* SrMg2Ag4(100) surface (I4/mmm), t_film = 14.3 Å: r²SCAN work function Φ 3.86 eV
* CoNbGe2(100) surface (P4/nmm), t_film = 3.7 Å: r²SCAN work function Φ 4.40 eV